Calculated properties

* AlWTi2 [#225]: r2SCAN formation energy -0.3 eV per atom
* ZnBaPo2 [#140]: r2SCAN+rVV10 formation energy -1.0 eV per atom
* Pd6CdPb [Fm-3m]: PBEsol formation energy -0.3 eV per atom
* WCa2O5 [#15]: r2SCAN formation energy -3.0 eV per atom
* Bi2Mn2Ca [#164]: r2SCAN formation energy -0.4 eV per atom
* Tc2ReTa3 [#65]: r2SCAN formation energy -0.6 eV per atom
* padmaite (PdBiSe): r2SCAN+rVV10 formation energy -0.4 eV per atom
* sodium technetate(VII) (NaTcO4) [#125]: r2SCAN formation energy -1.6 eV per atom
* Rh2Se3 [R-3c]: r2SCAN formation energy -0.5 eV per atom
* AlCoAc2O6 [#225]: r2SCAN+U formation energy -3.1 eV per atom
* Zr2S3 [C2/m]: r2SCAN formation energy -1.9 eV per atom
* RbCsSe [#129]: r2SCAN+rVV10 formation energy -1.3 eV per atom
* ZrLiSi [#129]: r2SCAN formation energy -0.6 eV per atom
* Pd3LaS4 [#223]: r2SCAN formation energy -1.1 eV per atom
* YSr2N2 [#164]: r2SCAN+rVV10 formation energy -1.2 eV per atom
* K2Ge [I4/mcm], no spin: r2SCAN formation energy 0.1 eV per atom